When a two-dimensional crystal of HfSn<sub>2</sub>S<sub>5</sub>Se (isotropic in-plane strain of -0.75%) is calculated with optB88-vdW (remark: doubtful), the ionisation energy is 6.76 eV.
When a sheet of MnBi2Se4 is calculated with SCAN, the ionisation energy is 5.39 eV.
We ran DFT-PBE on a sheet of YNbN2Br2 (remark: doubtful) and found that its ionisation energy is 6.75 eV.
When a sheet of ZrSnS4 is calculated with DFT (LDA), the ionisation energy is 6.52 eV.
When a two-dimensional crystal of GaTe is calculated with DFT-PBEsol, the ionisation energy is 5.34 eV.
We ran DFT-r2SCAN on a two-dimensional crystal of ordered GaSe<sub>0.5</sub>S<sub>0.5</sub> (remark: doubtful) and found that its ionisation energy is 6.41 eV.
We ran DFT-PBE on a two-dimensional crystal of ordered HfS<sub>1.5</sub>Se<sub>0.5</sub> and found that its ionisation energy is 5.89 eV.
When a two-dimensional crystal of Sn<sub>2</sub>PNCl<sub>2</sub> is calculated with DFT-r2SCAN (remark: doubtful), the ionisation energy is 5.97 eV.
When a two-dimensional crystal of Hf<sub>4</sub>TiSnS<sub>12</sub> is calculated with SCAN, the ionisation energy is 6.62 eV.
We ran PBE0@PBE on a two-dimensional crystal of AlN (ε<sub>xx</sub> = +1.6%, other strain components zero, x ∥ shortest lattice vector) and found that its ionisation energy is 6.61 eV.
We ran DFT-r2SCAN on a two-dimensional crystal of GeP (isotropic in-plane strain of -0.5%) and found that its ionisation energy is 5.91 eV.
We ran PW91 on a two-dimensional crystal of NiO<sub>2</sub> (isotropic in-plane strain of -1.5%) and found that its ionisation energy is 8.28 eV.
When a two-dimensional crystal of MgSc<sub>2</sub>Se<sub>4</sub> is calculated with DFT-PBE, the ionisation energy is 5.72 eV.
When a sheet of SbVC2 is calculated with LDA+U (remark: doubtful), the ionisation energy is 6.25 eV.
When a two-dimensional crystal of Bi<sub>2</sub>As<sub>4</sub>Se<sub>6</sub>Te<sub>3</sub> is calculated with DFT-PBE, the ionisation energy is 5.54 eV.
We ran DFT-HSE06 on a two-dimensional crystal of ordered GeS<sub>0.5</sub>Se<sub>0.5</sub> (uniaxially strained by +1% along a shortest lattice vector) and found that its ionisation energy is 4.62 eV.